DFT results

Compound, Case, Method, Remark, Result
near-interfacial H_i defect in an a-SiO2/a-InGaZnO4 stack, "amorphous SiO2 layer, 4.1 Å away from interface 2, bonded to 1 oxygen when the charge is +1 and to 1 silicon when it is -1", HISS, one site in one model; one charge is only metastable; the same calculation in HSE06 missed its lab check, transition level above valence band of amorphous InGaZnO4 (+1/0) 5.24 eV
V_O near the a-Al2O3/a-InGaZnO4 interface, "2.5 Å from interface 2 in a-InGaZnO4, coordinated by 1 Ga, 2 In and 1 Zn", TASK, one site in one model; a metastable level in HSE06; the glass itself may hold the carrier; a nearby site is lower; a lower state of another sort isn't counted; a lower structure may be missing; the same calculation in HSE06 missed its lab check, transition level above valence band of amorphous InGaZnO4 (+2/+1) 2.40 eV